First-principles data

In<sub>2</sub>ZrBr<sub>6</sub> in Fm-3m was studied in r²SCAN+rVV10, where its E<sub>f</sub> equals -1.22 eV atom⁻¹.
Within r²SCAN, K<sub>2</sub>Be<sub>2</sub>O<sub>3</sub> in P-1 is found to have a calculated E<sub>g</sub> (direct) of 4.12 eV.
Within r²SCAN+rVV10, RaGeO<sub>3</sub> in C2/c is found to have a theoretical density of 5.99 g cm⁻³, an energy relative to competing phases of -5 meV/atom and a cohesive energy per atom of 5.33 eV atom⁻¹.
La2CdTl in Fm-3m was studied in r²SCAN, where its theoretical density equals 7.97 g cm⁻³, its cohesive energy per atom equals 3.23 eV atom⁻¹ and its total DOS at the Fermi energy equals 0.464 per eV per atom.
Within r²SCAN, NaOH·H<sub>2</sub>O in Pna2<sub>1</sub> is found to have an E<sub>f</sub> of -1.25 eV atom⁻¹. Measurements on NaOH(H2O) (Pbca) find a formation enthalpy of -732.7 kJ/mol (298 K).
Within r²SCAN, averaged at 300 K, NaMg2InS4 in Cmmm is found to have an average effective mass of holes of 1.02 m_0.
Within r²SCAN, ThPt<sub>2</sub>B<sub>2</sub>C in I4/mmm is found to have a cell volume per atom of 13.3 A^3/atom.
CaPd2Hg3 in P6/mmm (element: Ca) was studied in PET-MAD, harmonic (on a structure that the potential relaxed and DFT didn't), where its wavenumber of the lowest-lying q = 0 optical phonon computed with an ML potential (negative for an unstable mode) equals -41 cm^-1, its highest zone-centre mode wavenumber from an ML force field neglecting LO/TO splitting equals 187 cm^-1, its lowest vibrational wavenumber among modes that double the unit cell (machine-learned force field, negative when imaginary) equals -44 cm^-1, its frequency of the most unstable phonon mode with a machine-learned interatomic potential (negative, or 0 if all modes are stable) equals -44 cm^-1 and its MLIP maximum phonon frequency equals 202 cm^-1.
KNi<sub>2</sub>Te<sub>2</sub> in I4/mmm was studied in r²SCAN, where its integrated solar absorptance A<sub>sol</sub> of an optically flat surface equals 65 %, its Q<sub>LSP</sub> (−ε′/ε″) at 633 nm equals 0.00, its reflectance R at λ = 633 nm equals 27 %, its visible light transmittance of a film 10 nm thick equals 55 %, its variation of reflectance R with polarisation at 633 nm equals 3 points and its E<sub>p</sub>,mid/E<sub>p</sub>,max of the three principal plasma energies equals 1.
CoSc(BO<sub>3</sub>)<sub>2</sub> in P2<sub>1</sub>/c was studied in r²SCAN+rVV10, where its cell volume per atom equals 8.8 A^3/atom.
Within r²SCAN, CaSnSiS<sub>4</sub> in Pnma is found to have a magnetization M of 0.00 μ_B/atom.
Within HSE06, Cd3Sc2Ge3O12 in Ia-3d is found to have a calculated E<sub>g</sub> (direct) of 4.22 eV.
Within r²SCAN, of the electrons alone, at long wavelengths, Ca<sub>5</sub>MgP<sub>4</sub> in Pmn2<sub>1</sub> is found to have an optical anisotropy Δn of 0.052 and a n of 2.705.
delafossite CuAlO2 in R-3m (temperature: 300, grain: 20) was studied in r²SCAN, where its Γ<sub>4ph</sub>/Γ<sub>total</sub> of heat-carrying phonons at 300 K (r2SCAN, BTE) equals 9 % and its Λ at κ<sub>cum</sub>/κ<sub>L</sub> = 0.5 (r2SCAN phonon BTE, 300 K) equals 86.7 nm.
Cs2AlH5 in P4/mmm was studied in QSGW, where its E<sub>g</sub>^dir (QSGW) equals 5.84 eV.
Within r²SCAN, of the electrons alone, at long wavelengths, defect chalcopyrite HgAl<sub>2</sub>Te<sub>4</sub> is found to have an optical anisotropy Δn of 0.065 and a n of 2.878.
Within r²SCAN, MgGa<sub>2</sub>Ge<sub>2</sub>O<sub>8</sub> in P-1 is found to have a cell volume per atom of 11.8 A^3/atom.
Within PBE, YSeS in P4/nmm is found to have an E<sub>f</sub> of -1.67 eV atom⁻¹.
Within r²SCAN+D3, rhombohedral dibismuth triselenide is found to have a magnetization M of 0.00 μ_B/atom.
CaCuI<sub>3</sub> in C2/m was studied in r²SCAN+rVV10, where its magnetization M equals 0.00 μ_B/atom.
CoSnF6 in R-3 was studied in r²SCAN+U, where its calculated E<sub>g</sub> (direct) equals 3.36 eV.
Within r²SCAN+rVV10 with independent particles and G0W0's gap, at 589 nm, Cs<sub>2</sub>Sn<sub>2</sub>S<sub>5</sub> in P-43m (gap: G0W0, wavelength: 589, thickness: 500) is found to have a n at 589 nm (for ħω < direct E<sub>g</sub>) of 1.93 and an optical birefringence at λ = 589 nm (provided ħω is below the direct bandgap) of 0.000.
Within phonons alone in PBEsol, at 300 K, NiRuBe<sub>2</sub> in Fm-3m is found to have an electron MFP at 300 K of 6.3 nm.
Within the learned potential PET-MAD, Zr<sub>2</sub>Os<sub>5</sub>IrB in I4mm is found to have a MLIP energy of the lowest competing structure found relative to the crystal (both relaxed with the same MLIP) of 1 meV/atom.